| crystal | case | theory | remark | result |
|---|---|---|---|---|
| reaction HOCl + GeH2(OH)(GeH3) → HCl + GeH2(OH)(OGeH3) in aqueous solution | 1 M undissociated species in pure water, implicit solvent only | LC-ωPBE-D3(BJ)/SMD//B3LYP-D4 | checked against only a few measurements | reaction Gibbs energy Δ_rG at 25 °C -288.3 kJ/mol |
| aqueous reaction HF + H16GeO2Si9 (SMILES [OH][Ge]1([OH])[SiH]2[SiH2][SiH]3[SiH2][SiH]([SiH2]2)[SiH2][SiH]1[SiH2]3) → H17FGeO2Si9 (SMILES [OH][Ge]([OH])([F])[SiH]1[SiH2][SiH]2[SiH2][SiH2][SiH2][SiH]([SiH2]2)[SiH2]1) | 1 M undissociated species in pure water, implicit solvent only | LC-ωPBE-D3(BJ)/SMD//B3LYP-D4 | checked against only a few measurements; the continuum hydrates HF too weakly | reaction Gibbs energy Δ_rG at 25 °C -22.3 kJ/mol |
| aqueous reaction H5FO9Si6 (SMILES F[Si]12O[SiH]3O[SiH]4O[SiH](O3)O[SiH](O[SiH](O4)O1)O2) + H3PO4 → H8FO13PSi6 (SMILES O=P(O)(O)O[Si]1(F)O[SiH]2O[SiH]3O[SiH](O)O[SiH](O3)O[SiH](O2)O1) | 1 M undissociated species in pure water, implicit solvent only | PBE0-D3(BJ)/SMD//B3LYP-D4 | checked against only a few measurements | reaction Gibbs energy Δ_rG at 25 °C 18.9 kJ/mol |
| reaction HCl + Hf(OH)3(OHfF3) → HfF3Cl + Hf(OH)4 in aqueous solution | 1 M undissociated species in pure water, implicit solvent only | ωB97M-V/SMD//B3LYP-D4 | checked against only a few measurements | reaction Gibbs energy Δ_rG at 25 °C -3.2 kJ/mol; electronic energy of reaction 3.5 kJ/mol |
| the aqueous reaction HOCl + SiH(OH)3 → HCl + Si(OH)4 | undissociated molecules at 1 mol/L in pure water, no explicit solvent | r2SCAN-D4/SMD//B3LYP-D4 | checked against only a few measurements | reaction Gibbs energy Δ_rG at 25 °C -363.0 kJ/mol |
| aqueous reaction C2H12O4Si4 (SMILES C[Si]1(C)O[SiH2]O[SiH2]O[SiH2]O1) + H2O → Si(OH)(CH3)2(OSiH2OSiH2OSiH2OH) | 1 M undissociated species in pure water, implicit solvent only | DLPNO-CCSD(T)/CBS//B3LYP-D4 plus ωB97M-V/SMD solvation | checked against only a few measurements | reaction Gibbs energy Δ_rG at 25 °C 32.2 kJ/mol |
| the aqueous reaction HCl + Zn(OH)(SH)(H2O)2 → H2S + ZnCl(OH)(H2O)2 | undissociated molecules at 1 mol/L in pure water, no explicit solvent | PBE0-D3(BJ)/SMD//B3LYP-D4 | checked against only a few measurements | reaction Gibbs energy Δ_rG at 25 °C -54.1 kJ/mol |
| reaction HF + Si(OH)3(SiF3) → SiF4 + SiH(OH)3 in aqueous solution | 1 M undissociated species in pure water, implicit solvent only | PBE0-D3(BJ)/SMD//B3LYP-D4 | checked against only a few measurements; the continuum hydrates HF too weakly | reaction Gibbs energy Δ_rG at 25 °C -128.7 kJ/mol |
| aqueous reaction step H3PO4 + Hf(OH)3(NHHf(OH)3) → P(O)(OH)2(OHf(OH)3) + Hf(OH)3(NH2) | 1 M undissociated species in pure water, implicit solvent only | PBE0-D3(BJ)/SMD//B3LYP-D4 | checked against only a few measurements | reaction Gibbs energy Δ_rG at 25 °C -86.9 kJ/mol |
| the aqueous reaction H2O + Si(OH)2(CH2OH)(OSiH3) → Si(OH)3(CH2OH) + SiH3(OH) | undissociated molecules at 1 mol/L in pure water, no explicit solvent | PBE0-D3(BJ)/SMD//B3LYP-D4 | checked against only a few measurements | reaction Gibbs energy Δ_rG at 25 °C 6.2 kJ/mol |
| the aqueous reaction HCl + Ge(OH)3(NHGeF3) → GeF3Cl + Ge(OH)3(NH2) | undissociated molecules at 1 mol/L in pure water, no explicit solvent | ωB97M-V/SMD//B3LYP-D4 | checked against only a few measurements | reaction Gibbs energy Δ_rG at 25 °C -16.1 kJ/mol; electronic energy of reaction -14.5 kJ/mol |
| aqueous reaction H2O + H16GeOSi9 (SMILES [OH][Ge]12[SiH2][SiH]3[SiH2][SiH]([SiH2][SiH]([SiH2]3)[SiH2]1)[SiH2]2) → H18GeO2Si9 (SMILES [OH][Ge]1([OH])[SiH2][SiH]2[SiH2][SiH]([SiH3])[SiH2][SiH]([SiH2]2)[SiH2]1) | 1 M undissociated species in pure water, implicit solvent only | ωB97M-V/SMD//B3LYP-D4 | checked against only a few measurements | reaction Gibbs energy Δ_rG at 25 °C 11.7 kJ/mol; electronic energy of reaction -4.2 kJ/mol |
| aqueous reaction Si(NH2)3(NHSi(OH)3) + H3PO4 → Si(NH2)4 + Si(OH)3(OP(O)(OH)2) | 1 M undissociated species in pure water, implicit solvent only | r2SCAN-D4/SMD//B3LYP-D4 | checked against only a few measurements | reaction Gibbs energy Δ_rG at 25 °C -23.3 kJ/mol |
| HCl(aq) + In(OH)2(NHInCl2(H2O))(H2O)(aq) → In(OH)2(NH2)(H2O)(aq) + InCl3(H2O)(aq) | 1 M undissociated species in pure water, implicit solvent only | DLPNO-CCSD(T)/CBS//B3LYP-D4 plus ωB97M-V/SMD solvation | checked against only a few measurements | reaction Gibbs energy Δ_rG at 25 °C -71.4 kJ/mol |
| reaction S(O)2(OH)(OOH) + SiH4 → H2SO4 + SiH3(OH) in aqueous solution | 1 M undissociated species in pure water, implicit solvent only | r2SCAN-D4/SMD//B3LYP-D4 | checked against only a few measurements | reaction Gibbs energy Δ_rG at 25 °C -422.7 kJ/mol |
| HF + Al(NH2)2(NH3)(NHAl(NH2)2(NH3)) → AlF(NH2)2(NH3) + Al(NH2)3(NH3) (in water) | 1 M undissociated species in pure water, implicit solvent only | ωB97M-V/SMD//B3LYP-D4 | checked against only a few measurements; the continuum hydrates HF too weakly | reaction Gibbs energy Δ_rG at 25 °C -115.7 kJ/mol; electronic energy of reaction -98.3 kJ/mol |
| the aqueous reaction S(O)2(OH)(OOH) + SiH3(GeH3) → H2SO4 + SiH2(OH)(GeH3) | undissociated molecules at 1 mol/L in pure water, no explicit solvent | DLPNO-CCSD(T)/CBS//B3LYP-D4 plus ωB97M-V/SMD solvation | checked against only a few measurements | reaction Gibbs energy Δ_rG at 25 °C -438.9 kJ/mol |
| reaction NH2OH + SiH2(OH)(SbH2) → SiH2(OH)(ONH2) + SbH3 in aqueous solution | 1 M undissociated species in pure water, implicit solvent only | DLPNO-CCSD(T)/CBS//B3LYP-D4 plus ωB97M-V/SMD solvation | checked against only a few measurements | reaction Gibbs energy Δ_rG at 25 °C -71.1 kJ/mol |
| reaction HOCl + Ge(OH)3(GeH3) → HCl + Ge(OH)3(OGeH3) in aqueous solution | 1 M undissociated species in pure water, implicit solvent only | PBE0-D3(BJ)/SMD//B3LYP-D4 | checked against only a few measurements | reaction Gibbs energy Δ_rG at 25 °C -265.1 kJ/mol |
| the aqueous reaction HOCl + SiH2(OH)(SbH2) → HCl + SiH2(OH)(OSbH2) | undissociated molecules at 1 mol/L in pure water, no explicit solvent | DLPNO-CCSD(T)/CBS//B3LYP-D4 plus ωB97M-V/SMD solvation | checked against only a few measurements | reaction Gibbs energy Δ_rG at 25 °C -342.2 kJ/mol |
| the aqueous reaction SiHF2(SiH3) + NH2OH → SiHF2(ONH2) + SiH4 | undissociated molecules at 1 mol/L in pure water, no explicit solvent | r2SCAN-D4/SMD//B3LYP-D4 | checked against only a few measurements | reaction Gibbs energy Δ_rG at 25 °C -113.1 kJ/mol |
| the aqueous reaction Br2 + SiH2(GeH3)2 → GeH3Br + SiH2Br(GeH3) | undissociated molecules at 1 mol/L in pure water, no explicit solvent | r2SCAN-D4/SMD//B3LYP-D4 | checked against only a few measurements | reaction Gibbs energy Δ_rG at 25 °C -250.3 kJ/mol |
| reaction HCl + TiF3(NH2) → NH3 + TiF3Cl in aqueous solution | 1 M undissociated species in pure water, implicit solvent only | ωB97M-V/C-PCM//B3LYP-D4 | checked against only a few measurements | reaction Gibbs energy Δ_rG at 25 °C -48.8 kJ/mol |